* B hopping along Si³⁺-Si³⁺-O at a Si(001)/SiO2 interface, model B (entry 68: Si-Si 2.26 Å, Si-O-Si 167°) with charge +1: HSE06 (VASP, on a learned potential's structure, smearing ev: 0.1) reaction energy ΔE for the diffusion step -2.37 eV, activation energy for migration 1.42 eV
* Si³⁺–Si³⁺–O jump of C (entry 1, 2.26 Å Si–Si bond, 123° Si–O–Si angle) at the -3.0%-strained SiO2/Si(001) interface (model B): PET-MAD (a learned potential) reaction energy ΔE for the diffusion step 1.93 eV, activation energy for migration 2.05 eV